With MACE-MPA-0+D3(BJ) (machine-learned potential), we obtain for HfZrTiGeO8 (space group I-4) a ΔE_mix vs. I-4 HfZrGe2O8 and I-4 HfZrTi2O8 of -1.088 meV/atom.